Calculated properties

Within r²SCAN, a neutral Ni vacancy in Ni2Ti3Si3 (space group Cmcm) (48-atom host supercell) (remark: doubtful: the result may have an error that comes from the set-up or the analysis) is found to have an average outward relaxation of the first-neighbor shell around the defect of -0.154 angstrom.

Within r²SCAN, a neutral Nb vacancy (site 1 of 2) in Nb2Ta3HfN6 (space group P3m1) (48-atom host supercell) is found to have an average outward relaxation of the first-neighbor shell around the defect of 0.042 angstrom and a maximum host-atom displacement of 0.087 angstrom.

A neutral Mn antisite on the Zn site (site 2 of 2) in Zn2AuMn (space group I-4m2) (32-atom host supercell) was studied in PBEsol, where its average outward relaxation of the first-neighbor shell around the defect equals -0.005 angstrom and its maximum host-atom displacement equals 0.025 angstrom.

A neutral Ga antisite on the La site in GaMnLa3Se7 (space group P6_3) (24-atom host supercell) was studied in PBEsol (remark: not the ground state), where its average outward relaxation of the first-neighbor shell around the defect equals -0.028 angstrom and its maximum host-atom displacement equals 0.260 angstrom.